Computed values

MACE-MPA-0 (machine-learned potential) run on rhombohedral CdZrO₃ [R32] finished: incompressibility = 129 GPa
DFT-LDA run on orthorhombic Y₂SeTe₂ [Amm2] finished: incompressibility = 52 GPa
SevenNet-0 (machine-learned potential) run on rhombohedral HfTiC [R3m] finished: incompressibility = 126 GPa
r2SCAN meta-GGA run on orthorhombic Sc₂InN₃ [Immm] finished: incompressibility = 203 GPa
PET-OMat-S+D3(BJ) (machine-learned potential) run on Sn3SSe5 [P31m] finished: incompressibility = 39 GPa
DFT (PBEsol) run on hexagonal MgCdZnTe₃ [P6₃mc] finished: incompressibility = 41 GPa
rVV10+SOC run on cubic Pb₄SeS₃ [Pm3̄m] finished: incompressibility = 53 GPa
DFT-LDA run on cubic Si₅Ge₃ [P4̄3m] finished: incompressibility = 89 GPa
MACE-MPA-0 (machine-learned potential) run on GaN finished: incompressibility = 155 GPa; vs observed: bulk modulus 210 GPa (hexagonal, Voigt average of measured single-crystal stiffnesses)
PET-OMAD-S (machine-learned potential) run on rhombohedral Ta₄NbC₅ [R3̄m] finished: incompressibility = 300 GPa
r²SCAN+D3(BJ) run on LaYO2I2 [Imma] finished: incompressibility = 33 GPa
DFT (PBE) run on monoclinic In₂GaSb₃ [Pm] finished: incompressibility = 39 GPa